First-principles data

Task: estimate the RPBE on r2SCAN geometries result for indium interstitial in amorphous Ru80P20 (relaxed from the largest voids, mean over sites) (remark: not checked against measurements; a learned potential made the glass; other atoms move most in some hops).
Answer: saddle-point energy of the lowest-barrier hop relative to bulk In 2.74 eV